DFT results

r²SCAN+D3(BJ)-ATM predicts that monoclinic C₆H₉N₃S₂ (space group No. 4) (+1.2% biaxial strain in the (001) plane) has an energy relative to the unstrained cell of 0.184 meV/atom and a mean in-plane stress, positive in tension of 0.207 GPa.
LDA (VWN) predicts that monoclinic Ni₃Pt₂B₂ (space group No. 12) (at 4.5 GPa) has a density of states within about 0.2 eV of the Fermi level of 0.479 states/eV per atom.